crystal  symmetry  theory  result
Sr2LaV3O9  C2/m  r2SCAN+U  shear modulus of elasticity 108 GPa; Young's modulus (Y) 270 GPa; negative ratio of transverse to axial strain 0.26; ρ 5.80 g/cc; incompressibility K 185 GPa; universal elastic anisotropy index 0.01
Cu2HgSnSe2S2  C2  r2SCAN  44 component of the elastic stiffness tensor in Voigt notation 32.7 GPa; 55 component of the elastic stiffness tensor in Voigt notation 20.1 GPa; 66 component of the elastic stiffness tensor in Voigt notation 33.0 GPa; 15 component of the elastic stiffness tensor in Voigt notation -8.5 GPa; 25 component of the elastic stiffness tensor in Voigt notation 0.4 GPa; 35 component of the elastic stiffness tensor in Voigt notation 7.7 GPa
Na3MnSn3Se8  R-3m  r2SCAN+rVV10  density of states at the Fermi level with spin-orbit coupling 0.27 per eV per atom
O4 Pt2 Y1  I4₁/a, No. 88  r2SCAN  mean Bader atomic volume of yttrium 11.9 Å^3; mean Bader atomic volume of platinum 14.9 Å^3; mean Bader atomic volume of oxygen 10.6 Å^3
S4 Sc3  Cmmm, No. 65  r2SCAN  44 component of the elastic stiffness tensor in Voigt notation 48.6 GPa; 55 component of the elastic stiffness tensor in Voigt notation 65.0 GPa; 66 component of the elastic stiffness tensor in Voigt notation 45.9 GPa
ordered Ba₀.₅Ca₀.₅Si  Amm2, No. 38  r2SCAN  ΔHf -0.53 eV per atom
HfZr2Ti  I-4m2  r2SCAN  ωp 4.64 eV; RMS Fermi velocity 3.64 ×10⁵ m/s; ρ0λ product 8.84 ×10⁻¹⁶ Ω m²; lowest plasma frequency ωp 4.54 eV; maximum Drude plasma frequency 4.83 eV; product of bulk resistivity and mean free path (ρ0λ) along the optimal axis 8.72 ×10⁻¹⁶ Ω m²
Be1 Cl6 Na2 Sn1  R3, No. 146  r2SCAN+rVV10  mean Bader charge on sodium atoms 0.89 e; mean Bader charge on beryllium atoms 1.72 e; mean Bader charge on tin atoms 1.26 e; mean Bader charge on chlorine atoms -0.79 e
CoNi2Pd6  Fmmm  r2SCAN  ρ 11 g/cc
ludlamite (Fe₃(PO₄)₂·4H₂O)  -  r2SCAN+U  conduction-band effective mass along b 19 m_e; electron mass in a direction 17° away from the perpendicular to the b–c plane 30 m_e
Ti3Co2Al  P4/mmm  r2SCAN  cell volume per atom 14.3 Å³/atom
C₄H₁₇B₁₁  P2₁/m, No. 11  r2SCAN+rVV10  E_hull 67 meV atom⁻¹; E_coh 4.47 eV per atom; ρ 1.12 g/cc
Cs2 Mo3 O19 P5  P2₁/m, No. 11  r2SCAN+U  net magnetic moment μ 0.00 μB per atom
LaRhSi2  R-3m  r2SCAN  mean Bader charge on lanthanum atoms 1.48 e; mean Bader charge on rhodium atoms -1.34 e; mean Bader charge on silicon atoms -0.07 e
C1 Hf1 Ti1 Zn1  R3m, No. 160  r2SCAN  incompressibility 129 GPa
Am1 Gd1 O8 V2  I-4m2, No. 119  r2SCAN  mean Bader atomic volume of gadolinium 14.0 Å^3; mean Bader atomic volume of americium 16.6 Å^3; mean Bader atomic volume of vanadium 7.5 Å^3; mean Bader atomic volume of oxygen 15.3 Å^3
In1 Ru1 Sn1  P4/nmm, No. 129  r2SCAN  unsigned quadrupole coupling constant (QCC) of In 139 MHz; max. NQR freq. (In) 23.1 MHz; tin electric field gradient (Vzz) -8.29 ×10²¹ V/m²; asymmetry parameter of the electric field gradient at Sn 0.00
Fe1 P1 Pt1  P4/nmm, No. 129  r2SCAN  mean imaginary part of the interband dielectric function from 800 to 2500 nm 31
Cu1 O7 S2  P-1, No. 2  r2SCAN  E_hull 0.0 meV atom⁻¹; E_coh 4.18 eV per atom; ρ 2.91 g/cc
Rb1 S8 Sc5  C2/m, No. 12  HSE06  calculated lowest direct bandgap 2.70 eV; calculated band gap including spin-orbit coupling 2.51 eV
BaS2  C2/c  r2SCAN+rVV10  CBM effective mass 0.50 m_e
Pd5CdAl4  P4/mmm  r2SCAN  dip position in the reflection spectrum 450 nm; reflectance at the dip 22 %
H4B2O4  P21/c  HSE06  calculated band gap 6.31 eV
Ca3 N3 W1  Cmcm, No. 63  r2SCAN  44 component of the elastic stiffness tensor in Voigt notation 51.2 GPa; 55 component of the elastic stiffness tensor in Voigt notation 53.8 GPa; 66 component of the elastic stiffness tensor in Voigt notation 61.5 GPa